Simulation summary

IrAsTe (010) [Pca2$_1$] (6.2 Å slab) was studied in hybrid DFT (HSE06), where its surface formation energy equals 0.9 J/m2.
A neutral missing Al atom (next to 4 N) in Ga$_4$Al$_4$N$_5$As$_3$ [Cm] (pure-element reservoirs, 32-atom supercell) was studied in TM (remark: doubtful: it includes the strain energy of another functional's geometry), where its defect formation enthalpy ΔH$_f$ equals 0.5 eV.
A neutral He interstitial defect in MnZrO$_3$ [R3c] (40-site supercell) was studied in DFT (r2SCAN), where its total spin magnetic moment of the cell equals 0.000 μB and its highest spin moment of any atom equals 4.467 μB.
Within r2SCAN+D3(BJ)-ATM, neutral interstitial N in ZrWN [P4/nmm] (24-site supercell) is found to have an electronic density of states near the Fermi level (within about 0.4 eV) of 0.656 states/eV per atom.
Within PET-OMat-S+D3(BJ) (machine-learned potential), Sb$_2$S$_2$Te [R$\bar{3}$m] (remark: without LO-TO splitting) is found to have a highest optical phonon frequency at Γ of 233 cm^-1.
Within HSEsol, the (100) surface of LaOBr [P4/nmm] (12.3 Å film) is found to have an ionization energy of 6.4 eV.
Substitutional Na on the Ca site in Ca$_2$PdZn$_4$Si$_3$ [P$\bar{4}$m2] (site fraction 1/8) was studied in DFT-PBEsol, where its electronic density of states near the Fermi level (within about 0.4 eV) equals 0.325 states/eV per atom.
A neutral missing Hf atom in Hf$_2$RuAl$_3$ [R$\bar{3}$m] (pure-element reservoirs, 24-atom supercell) was studied in N12, where its defect formation enthalpy ΔH$_f$ equals 3.3 eV.